First-principles data

According to revTPSS, KAu2PO4 [I-42m] has a spectral reflectance at 589 nm of 15.94 %, a n(589 nm) of 2.245, a 589 nm extinction coefficient of 0.390, a n(193 nm) of 1.907 and a 193 nm extinction coefficient of 0.779.